elementary step CH$_{3}$OH* → CH$_{3}$O* + H* on EtCp-covered Ru(10$\bar{1}$5) (1.8 EtCp nm⁻²), 1.69 nm² surface supercell by rev-vdW-DF2 (remark: this method missed its lab check on clean surfaces' barriers) => reaction barrier measured from the adsorbed reactant 0.49 eV, E$_{TS}$ − E(separately adsorbed products) 1.53 eV
In-Ga-Zn oxide (amorphous, 1:3:6 metal atomic ratio), O atom (bonded to 1 In and 3 Zn; to 1 In and 2 Zn without the defect; 2.60 Å from the defect) at an O vacancy with one H 2.9 Å away (charge -1; as H on metal; the missing O was bonded to 1 Ga and 2 Zn; the metals nearest to the vacant site are Ga at 1.5 Å, Zn at 1.7 Å, Zn at 1.8 Å, Zn at 2.7 Å and Ga at 3.3 Å) by LAK on r2SCAN geometries (remark: such values missed their lab check; a learned potential made the glass; metals trap two of the electrons, and in HSE06 such forms are almost never as stable as charge +1) => nuclear quadrupole coupling constant C_Q of ¹⁷O 2.18 MHz
baddeleyite (zirconium oxide), yttrium–hydrogen defect pair (Y$_\text{Zr}$–H$_\text{i}$), energetically preferred configuration in each charge state by HSE06 (remark: not checked against measurements) => defect relaxation volume for q = 0 6.6 Å3, dE_f/dε for biaxial strain in the (001) plane, tension positive, q = 0 -155 meV/%, strain derivative of the defect formation energy under uniaxial tension along [100], charge state 0 -43 meV/%
reaction Rh(CH2CHCH2)(CO)2* → Rh(CH2CHCH)(CO)2* + H* on Si-terminated MnP-type RhSi(011) (axes b < a < c) precovered with 3.8 N(CH3)2 per nm², 1.58 nm² surface supercell by r2SCAN+rVV10//rev-vdW-DF2 (remark: the same calculation in rev-vdW-DF2 missed its lab check on clean surfaces' barriers) => reaction barrier measured from the adsorbed reactant 1.92 eV, apparent activation barrier, referenced to the gas-phase reactant -0.69 eV, ΔE$_{a}$,app (covered − clean), with gas-phase reference states 1.00 eV
formation of 2 OH_ads from H$_{2}$O$_{2}$_ads on the Rh(111) surface initially covered with 1.9 × 10¹⁴ Cp per cm², 1.57 nm² surface supercell by harmonic transition-state theory on optB88-vdW//rev-vdW-DF2 (remark: the same calculation in rev-vdW-DF2 missed its lab check on clean surfaces' barriers) => log10 of the rate constant of the forward reaction in s⁻¹ at 200 °C 13.0, log10 of the rate constant of the forward reaction in s⁻¹ at 300 °C 13.1, log10 of the rate constant of the forward reaction in s⁻¹ at 400 °C 13.1, log10 of the reverse rate constant in s⁻¹ at 300 °C, per site at unit coverages -10.5
bare GaN(10-10), ordered monolayer of the alcohol C10H5F17O (R-OH → RO* + H*, R = 1H,1H,2H,2H-perfluorodecyl, H* on a surface anion), 2.43 molecules per nm², 2 per cell by BEEF-vdW on rev-vdW-DF2 geometries (remark: not checked against measurements) => average reaction energy per adsorbate (uncoated surface and gas as reference, negative = favourable) -3.03 eV
interstitial H near the interface of SiO2 on relaxed Si0.75Ge0.25(001), 0.2 Å into Si$_{0.75}$Ge$_{0.25}$ from interface 1, Si coordination 2 (charge +1) and 1 (charge -1) by r²SCAN (remark: one site in one model; a metastable level in HSE06; its depth differs with its charge; the same calculation in HSE06 missed its lab check) => E(0/-1) − E$_{V}$, with E$_{V}$ of Si$_{0.75}$Ge$_{0.25}$ 0.33 eV
ordered Hf$_{0.5}$Zr$_{0.5}$O$_{2}$ in #7, aluminum–tantalum defect pair (Al$_\text{Hf}$–Ta$_\text{Hf}$), polar orthorhombic phase, Hf and Zr in alternate (001) planes, charge +1, spin 1/2, about C1 symmetry, nucleus: Hf with 7 O at 2.05 to 2.27 Å, 3.72 Å from the atom with the most spin by r2SCAN on HSE06 geometries (remark: the isotropic part lacks core polarization) => A$_{iso}$(¹⁷⁷Hf) -6.96 MHz, ¹⁷⁷Hf anisotropic hyperfine parameter b (A∥ = a + 2b) 0.18 MHz
Sc(MeCp)3 adsorbed on Al/Sc-terminated Al3Sc(111) precovered with 2.5 CH3CH(CH2)CH3 per nm², 2.03 nm² surface supercell by rev-vdW-DF2 => minimum bond length from adsorbed-species carbon to surface scandium 2.50 angstrom, length of the longest Sc-C bond within the adsorbed species 2.54 angstrom, longest carbon-carbon bond length in the adsorbate 1.50 angstrom
Ni(111) with adsorbed cyclo-CH(CH$_{3}$)CH$_{2}$N(CH$_{3}$)$_{2}$SiHO by r2SCAN+rVV10//rev-vdW-DF2 (remark: the same calculation in rev-vdW-DF2 missed its lab check) => ΔE$_{form}$ against gas-phase CH$_{4}$, NH$_{3}$, SiH$_{4}$, H$_{2}$O and H$_{2}$ 1.85 eV
AlClI$_{2}$* → AlClI* + I* on the Al-terminated NiAl(100) surface by RPBE//rev-vdW-DF2 (remark: this method puts whole depositions too far uphill) => reaction energy with each species adsorbed separately -0.24 eV
joint HF–H$_{3}$PO$_{4}$ attack on the Si-O bond of Si(OH)$_{2}$F-OH in water, explicit solvation by 3 extra waters, 1 molar etchant in preassociated form, associative channel by LC-ωPBE-D3(BJ)/SMD//B3LYP-D4 (remark: this method missed its lab check; the change with temperature is unreliable) => log10 of the pseudo-first-order Eyring rate constant per bond in s⁻¹ at 80 °C and 1 mol/L preassociated etchant 4.3, log10 of the pseudo-first-order Eyring rate constant per bond in s⁻¹ at 160 °C and 1 mol/L preassociated etchant 3.9
In-Ga-Zn oxide (amorphous, 1:3:2 metal atomic ratio), O atom (of a hydroxyl; neighbours Ga at 1.86 Å (which has 4 O), Zn at 2.07 Å (5 O); H at 0.969 Å; 0.97 Å from the defect) at interstitial H (charge -1; as a hydroxyl; nearest metals Ga at 2.3 Å, Zn at 2.5 Å, Zn at 3.0 Å, In at 3.2 Å and Zn at 3.4 Å) by r²SCAN (remark: not checked against measurements; a learned potential made the glass; metals trap two of the electrons, and in HSE06 such forms are almost never as stable as charge +1; without the cell's charged background, about 0.2 eV higher per unit of positive charge; with the core hole its sign may differ) => initial-state ΔBE(O 1s) vs. the O mean in the defect-free film 1.07 eV, initial-state O 1s core-level binding energy shift relative to the same atom in the defect-free structure 1.05 eV
cubic (zinc-blende) ZnS(110) with a 1:1 H$_{2}$S:top-layer Zn ratio, one third of the H$_{2}$S split to SH + H, surface Zn atom (bonded to 3 S, and to Cl of the adsorbate; 2.1 Å below the adsorbate-free surface's top heavy atom) beside reacted HfCl4 (turned into Cl4H2HfS (with H2S from the slab, on S and Zn)), at a coverage of 0.82/nm² by r2SCAN on r2SCAN+rVV10 geometries (remark: the surface is metastable, as it has a lower form; other products may be lower) => Bader effective charge of zinc in the ground state 0.97 e, final-state Bader charge of Zn, including the core-hole charge 1.46 e
TiN(100) in which 2.8 N per nm² have been replaced by O, from an initially bare slab, recoil ejection of Ti from the surface, θ = 0° kick along the outward normal to Ti, 8.224 eV, anchored by 3 Ti-N and 2 Ti-O bonds, 0.22 Å below the highest atom, 0.71 nm² cell, 0 K, single trajectory by r2SCAN molecular dynamics => height of the Ti atom above its initial position at 9.3 fs 0.52 angstrom, height of the Ti atom above its initial position at 19.67 fs 1.06 angstrom, height of the Ti atom above its initial position at 29.48 fs 1.50 angstrom, height of the Ti atom above its initial position at 43.69 fs 2.03 angstrom, height of the Ti atom above its initial position at 60.44 fs 2.52 angstrom, height of the Ti atom above its initial position at 82.9 fs 3.04 angstrom
Tl-substituted 4H-SiC (P63mc, dopant concentration 7.6×10²⁰ cm⁻³, 1.56% of Si positions), ordered array of neutral impurities on hexagonal (h) sites, 4 nearest-neighbor C, pure host's r2SCAN lattice, local symmetry 3m, spin-orbit coupling neglected by HSE06 on r2SCAN geometries (remark: not checked against measurements; another form is close in energy, and other methods may prefer it; the valence band edge is ill-defined) => theoretical mean energy of the second-lowest minority-spin in-gap impurity band relative to the VBM 0.47 eV, theoretical onset of the second-lowest minority-spin impurity band within the bandgap above E$_{VBM}$ 0.45 eV, theoretical top of the second-lowest minority-spin impurity band in the band gap, measured from the valence-band maximum 0.55 eV, occupancy of the second-lowest minority-spin band of impurity states in the forbidden gap 24 %, Tl-projected weight of the second-lowest minority-spin IB in the gap 15 %, share of the second-lowest minority-spin intragap impurity band carried by the host atoms adjacent to the Tl dopant 32 %